At the GGA-PBEsol level, carbon-site silicon (next to 6 W) in TiW3C2N2 [P3m1] (1 in 8) shows a ΔE_sub of 3.50 eV. According to r2SCAN meta-GGA, a neutral Bi vacancy in NaBiF6 [Fm-3m] (32-atom cell) has a max. atomic spin moment ms of 0.772 μ_B.